DFT results

When the Ag-Cu compound Ag3Cu4 [Cm, #8] is calculated with PET-OMAD-S (machine-learned potential), the incompressibility is 134 GPa.